Computed values

* AsBePSn (space group Cc): PET-OMAD-S (machine-learned potential) compression modulus 68 GPa
* MnFeSi4 (space group P4/mmm): r2SCAN meta-GGA N(E) within ~0.2 eV of E_F 0.387 states/eV per atom, DOS spin polarization near E_F -27.04 %, maximum local spin moment 0.823 μB
* 3R-CuInO₂: MACE-MPA-0 (machine-learned potential) lowest ω_opt(Γ) (< 0 if imaginary) 112.0 1/cm
* CN₂Ta₃W (space group Imm2): PET-OMAD-S (machine-learned potential) Hill-averaged shear modulus G_H 149.1 GPa, Young's modulus (Voigt–Reuss–Hill average) 385.9 GPa, Poisson's ratio (Voigt–Reuss–Hill average) 0.294, longitudinal wave velocity of the polycrystalline aggregate 5.692 km s⁻¹, S-wave velocity of the polycrystalline material 3.075 km s⁻¹, Debye temperature (elastic) 452.2 K
* Sc2CrNi9 (space group P4/mmm): vdW-DF2 N(E) within ~0.4 eV of E_F 0.935 states/eV per atom, DOS spin polarization near E_F 27.10 %, maximum local spin moment 1.316 μB
* Au₂Bi₂O₄Se₂Zr (space group I4/mmm): r2SCAN+rVV10 (remark: doubtful) CBM effective mass 0.31 m0
* AgLaNZr (space group Cmcm), -1% (100) biaxial strain: r2SCAN meta-GGA lattice constant a 3.543 angstrom, unit-cell parameter b 19.45 angstrom, length of lattice vector c 4.506 angstrom, ρ 7.528 g/cm^3, mean NN distance 2.500 angstrom, shortest Zr–neighbor distance in the first coordination shell 2.259 angstrom
* CoMnO₆Y₂ (space group R3̄): HSEsol maximum local spin moment 3.259 μB
* Au₅Cr (space group C2/m), +1% uniaxial strain parallel to [001]: GGA-PBEsol largest Au–ligand distance in the first coordination shell 2.894 angstrom, average Poisson strain -0.359 %
* K₂LiNaO₄Pb (space group Cm): GGA-PBEsol (remark: doubtful) harmonic mean of the directional hole effective masses 3.478 m0
* YLu5Ru4Ni2 (space group I4/mmm): HSE06 hybrid DFT V/N 18.4 Å³ per atom
* InBi4Se7 (space group P-3m1), -2% biaxial strain in the (0001) plane: r2SCAN+D3(BJ) V/N 27.8 Å³ per atom